First-principles data

## La<sub>2</sub>Yb (Immm, no. 71)
linear response in PBEsol results
electron-phonon coupling λ: 0.99

## tychite (Na<sub>6</sub>Mg<sub>2</sub>(CO<sub>3</sub>)<sub>4</sub>(SO<sub>4</sub>))
HSE results
calculated least direct gap: 6.58 eV

## Ca2NiN2 (I4/mmm)
r²SCAN+rVV10 results
net magnetic moment: 0.00 μB per atom

## Sr<sub>2</sub>NiZrO<sub>6</sub> (R-3, no. 148)
HSE results
calculated band gap: 2.29 eV

## YAuAl<sub>3</sub> (I4mm, no. 107)
phonons alone in r²SCAN, at 300 K results
mean free path of electrons at 300 K in r2SCAN: 13.3 nm

## lithium tetrahydroborate (Pnma, no. 62)
the Bethe-Salpeter equation for an X-ray absorption spectrum (on r²SCAN's bands) results
cross-section at the first peak of the Li K edge by the Bethe-Salpeter equation: 13.1 Mb

## LiRh<sub>2</sub>Sn (Fm-3m, no. 225)
GGA-PBE results
net magnetic moment: 0.00 μB per atom

## BiCuTe<sub>2</sub> (R-3m, no. 166)
HSE results
density: 8.10 g/cm³

## Lu2RhCl2 (P-3m1)
r²SCAN+rVV10 results
spin polarisation of the current, negative for the minority spin: -17 %
root-mean-square Fermi velocity: 3.52 10⁵ m/s
lowest plasma frequency of any direction: 0.71 eV
resistivity times mean free path: 30.5 10⁻¹⁶ Ω m²
resistivity times mean free path, along the best axis: 21.4 10⁻¹⁶ Ω m²
resistivity times mean free path, along the worst axis: 206.6 10⁻¹⁶ Ω m²

## Au2Se (P4/nmm)
r²SCAN+rVV10 results
formation energy: 0.05 eV per atom

## IST (P-3m1, no. 164)
r²SCAN+rVV10 results
density: 6.93 g/cm³
energy above competing phases: 52 meV/atom
cohesive energy: 2.93 eV/atom
states at Fermi level: 0.24 per eV per atom

## CsZnSb2 (P21/c), temperature: 300
Boltzmann equation in PET-MAD, on a structure that the potential relaxed and DFT didn't results
mean lattice thermal conductivity at 300 K by the Boltzmann equation in a learned potential: 0.43 W/(m K)
lattice thermal conductivity in its best direction at 300 K by the Boltzmann equation in a learned potential: 0.65 W/(m K)
lattice thermal conductivity in its worst direction at 300 K by the Boltzmann equation in a learned potential: 0.24 W/(m K)
ratio of the best direction's lattice thermal conductivity to the worst's at 300 K by the Boltzmann equation in a learned potential: 2.74
mean lattice thermal conductivity with one isotope of each element at 300 K by the Boltzmann equation in a learned potential: 0.43 W/(m K)
mean width of the phonons, as a share of their frequency, at 300 K by the Boltzmann equation in a learned potential: 3.4 %

## SrGaAl (P-6m2, no. 187)
phonons alone in PBEsol, at 300 K results
mean free path of electrons at 300 K: 6.6 nm

## Sc<sub>3</sub>PdC<sub>4</sub> (Immm, no. 71)
r²SCAN, from the optical spectrum results
plasma energy of the free electrons: 2.89 eV

## Rh2Te3 (P-31m)
r²SCAN results
remark: the magnetic order is undecided
net magnetic moment: 0.03 μB per atom

## La<sub>6</sub>ScTl (Fm-3m, no. 225)
linear response in PBEsol results
electron-phonon coupling λ: 0.88

## K<sub>2</sub>Au<sub>3</sub>Tl (Pmma, no. 51)
a sum over the Fermi surface (r²SCAN on LDA's structure, without spin-orbit coupling) results
mean plasma frequency: 2.19 eV
lowest plasma frequency of any direction: 1.90 eV
highest plasma frequency of any direction: 2.67 eV
root-mean-square Fermi velocity: 7.36 10⁵ m/s
resistivity times mean free path: 78.2 10⁻¹⁶ Ω m²
resistivity times mean free path, along the best axis: 57.0 10⁻¹⁶ Ω m²

## CsRhSb (P4/nmm)
optB88-vdW results
density: 5.42 g/cm³
states at Fermi level: 0.70 per eV per atom

## Li<sub>2</sub>Tl<sub>2</sub>SiO<sub>4</sub> (C2, no. 5), wavelength: 1064
at 1064 nm, r²SCAN carried to HSE06's gap by Miller's rule results
phase-matched effective d at 1064 nm in the best direction: 5.81 pm/V
phase-matched d²/n³ at 1064 nm: 4.24 pm²/V²
powder's d at 1064 nm: 6.86 pm/V
largest d for like polarisations at 1064 nm: 11.44 pm/V

## Suzuki phase Li<sub>6</sub>MgF<sub>8</sub>
r²SCAN results
calculated band gap: 9.62 eV

## zirconium(IV) chloride (C2/m, no. 12)
r²SCAN+D4 results
lowest optical vibration: 50 cm⁻¹
highest vibration at Γ, with the longitudinal shift: 419 cm⁻¹
total width of the hyperbolic ranges: 189 cm⁻¹
lowest polar vibration: 76 cm⁻¹

## ordered MgIn<sub>0.5</sub>Ga<sub>1.5</sub> (Cmmm, no. 65)
r²SCAN results
density: 5.27 g/cm³
energy above competing phases: 92 meV/atom
cohesive energy: 2.44 eV/atom
states at Fermi level: 0.35 per eV per atom

## K<sub>2</sub>LuScS<sub>4</sub> (P-3m1, no. 164)
HSE results
volume: 24.0 Å³ per atom

## Cs<sub>3</sub>SrCl<sub>5</sub> (Cm, no. 8)
GGA-PBEsol results
formation energy: -2.15 eV per atom

## AgIn<sub>2</sub>Te<sub>3</sub>I (P1, no. 1)
HSE results
calculated least direct gap: 1.64 eV

## Na<sub>4</sub>InBr<sub>5</sub> (I4/mmm, no. 139)
evGW0 results
calculated band gap: 2.60 eV

## Hg<sub>2</sub>W<sub>2</sub>O<sub>7</sub> (P-1, no. 2)
an independent-particle absorption spectrum (r²SCAN, shifted to HSE06's gap) results
birefringence at 589 nm: 0.314
refractive index at 589 nm: 2.30
calculated height of the onset of absorption above the band gap: 0.00 eV

## Li<sub>2</sub>PtSb (F-43m, no. 216)
r²SCAN results
formation energy: -0.74 eV per atom

## LiCdSn<sub>4</sub> (P4/mmm, no. 123)
r²SCAN results
formation energy: 0.06 eV per atom

## KTeO<sub>2</sub>F (P2<sub>1</sub>/m, no. 11)
r²SCAN results
formation energy: -1.72 eV per atom

## LaY<sub>2</sub>Pd (R-3m, no. 166)
a learned potential, which relaxed it where DFT didn't results
volume, as a learned potential alone relaxes it: 29.97 Å³ per atom
formation energy, as a learned potential alone relaxes it: -0.311 eV per atom
energy above rivals, as a learned potential alone relaxes it: 168 meV per atom

## Sr<sub>2</sub>Pt<sub>2</sub>I (P6<sub>3</sub>/mmc, no. 194)
r²SCAN+rVV10 results
formation energy: -1.21 eV per atom